First-principles data

DyAlO3 perovskite / PBE0 / formation energy: -3.50 eV per atom; vs measured: formation enthalpy = -1794.6 kJ/mol (perovskite, 298 K)